DFT results

LaRhAg2 in I4/mmm, #139 by r2SCAN → electric field gradient (EFG) Vzz at lanthanum nuclei -8.25 ×10²¹ V/m², asymmetry parameter of the electric field gradient at La 0.00, modulus of the lanthanum nuclear quadrupole coupling e²Qq/h 41.1 MHz, highest zero-field quadrupole resonance frequency of the La nuclei 8.80 MHz, electric field gradient (EFG) Vzz at rhodium nuclei -15.7 ×10²¹ V/m², asymmetry parameter of the electric field gradient at Rh 0.00
BaCrS3 in Pnma, #62 by r2SCAN → electric field gradient (EFG) Vzz at barium nuclei 6.64 ×10²¹ V/m², asymmetry parameter of the electric field gradient at Ba 0.64, modulus of the barium nuclear quadrupole coupling e²Qq/h 37.9 MHz, highest zero-field quadrupole resonance frequency of the Ba nuclei 20.2 MHz, electric field gradient (EFG) Vzz at chromium nuclei 2.54 ×10²¹ V/m², asymmetry parameter of the electric field gradient at Cr 0.04